{"compound": "tetragonal Nb6WPt", "space_group": "I4/mmm, No. 139", "system": "(100)-oriented surface, 6.9 Å slab", "method": "r2SCAN", "γ_surf [J m⁻²]": 2.47}
{"compound": "tetragonal Zr2Rh2In", "space_group": "P4/mbm, No. 127", "system": "(100)-oriented surface, 11.2 Å slab", "method": "MGGAC", "electron work function [eV]": 3.73}
{"compound": "orthorhombic In2S3", "space_group": "Pbam, No. 55", "system": "two-dimensional structure, 1L", "method": "HSE06+D3(BJ)", "calculated lowest direct bandgap [eV]": 2.968, "mh* (harmonic average over directions) [m_0]": 0.630, "measured": "bulk In2S3 (β, tetragonal, spinel type, I41/amd): smallest direct gap = 2.03 eV"}
{"compound": "tetragonal Ba3SiO5", "space_group": "I4/mcm, No. 140", "system": "Nb replacing Si, site fraction 1/4", "method": "vdW-DF-cx", "total magnetization of the cell [μB]": 1, "largest on-site spin moment [μB]": 0.377}
{"compound": "monoclinic Sr5CaO6", "space_group": "C2/m, No. 12", "system": "Y replacing Sr (site 2 of 3), 5% Y-doped", "method": "r2SCAN", "calculated widest gap in the density of states around EF [eV]": 3.845, "calculated E_LUMO − E_HOMO [eV]": 0.000}
{"compound": "hexagonal Sc4InC2S", "space_group": "P-6m2, No. 187", "system": "Zn replacing In, site fraction 1/4", "method": "MS-B86bl", "density of states within about 0.4 eV of the Fermi energy [states/eV per atom]": 0.329}
{"compound": "BaAg2GaGe", "space_group": "P4/nmm", "system": "neutral Ag vacancy (4-fold site), 30-atom cell, from the pure elements", "method": "r2SCAN", "energy of formation [eV]": 0.98}
{"compound": "orthorhombic CsY2F7", "space_group": "Cmmm, No. 65", "system": "neutral missing F atom (site 3 of 3), supercell size: 40 atoms", "method": "N12", "remark": "doubtful: the moment doesn't fit the electron count, so bands are partly filled on this k-mesh", "total magnetization of the cell [μB]": 0.718, "largest on-site spin moment [μB]": 0.121}
{"compound": "Fe2CoPt3", "system": "slab model of the (010) surface, approximately 11 Å in thickness, {110}-oriented in the parent tetragonal frame, ruthenium in place of the outermost iron", "method": "PBEsol", "net spin moment [μB/atom]": 1.24}
{"compound": "ordered Hf0.6Zr0.4Se2", "system": "two-dimensional structure", "method": "WC", "ionisation energy [eV]": 5.65}
{"compound": "tetragonal PtIn5", "space_group": "I4/mcm, No. 140", "system": "(100)-oriented surface, 3.5 Å slab", "method": "HISS", "remark": "doubtful: it includes the strain energy of another functional's geometry", "γ_surf [J m⁻²]": 0.67}
{"compound": "tetragonal SrCaMg8Ge6", "space_group": "I4/mmm, No. 139", "method": "r2SCAN", "density [g cm⁻³]": 3.549, "average nearest-neighbor distance [Å]": 2.762, "lattice parameter along the a axis [Å]": 6.362, "length of lattice vector c [Å]": 17.52, "average bond length from Sr to its 16 closest atoms [Å]": 3.503, "average bond length from Ca to its 16 closest atoms [Å]": 3.499}
{"compound": "L12 ZrPt3", "space_group": "Pm-3m, No. 221", "system": "(111)-oriented surface, 6.9 Å slab", "method": "PBEsol", "density of states within about 0.2 eV of the Fermi energy [states/eV per atom]": 0.663}
{"compound": "monoclinic Cd2HgZn2S5", "space_group": "Cm, No. 8", "system": "(010)-oriented surface, 4.0 Å slab", "method": "r2SCAN", "ionisation energy [eV]": 6.11}
{"compound": "HfTeSe4", "space_group": "C2/m", "system": "sheet, 2 layers", "method": "LDA", "remark": "doubtful", "CBM effective mass [m_0]": 0.14}
{"compound": "triclinic Ga6AlBN4As4", "space_group": "P1, No. 1", "method": "PBEsol", "remark": "doubtful: it relaxed to a cell whose proportions differ from the given one's by over 8%", "E_form [eV/atom]": -0.20}